Computed values

At the PBEsol on r²SCAN geometries level, dissolved In in RhAl (Pm-3m) (rich limits set by the pure elements or spontaneous vacancies, ignoring other compounds) (remark: the same calculation in r2SCAN missed its lab check; may not be converged with the cell's size; this route is in doubt) shows an equilibrium activation energy Q for diffusion via Rh vacancies in the Rh-rich limit, measured from its lowest-energy site of 9.67 eV and an activation energy for Rh-vacancy-mediated diffusion at equilibrium under Al-rich conditions, referenced to the most stable site of 3.87 eV.